Formula; Space group; Case; Method; Result
NbWS2Se2; Pm; (1+1) SL; PBE+D3(BJ); "average nearest-neighbor distance around W (CN = 6) 2.484 Å; average nearest-neighbor distance around Nb (CN = 6) 2.514 Å"
WSSe; Cm; -; PBE+D3(BJ); average nearest-neighbor distance around W (CN = 6) 2.472 Å